DFT results

Crystal & Space group & Functional & Result \\
\hline
CaPtO$_{3}$ (110) on cubic C (100) & - & r²SCAN+rVV10 & ideal work of separation (W$_{sep}$) 3.63 J/m2; shortest interfacial contact distance 1.31 Å; potential step due to the interface dipole -0.633 eV \\
trigonal La$_{2}$Ga$_{6}$Al & P$\bar{3}$m1 & r2SCAN & ΔE$_{f}$ -0.6 eV atom⁻¹ \\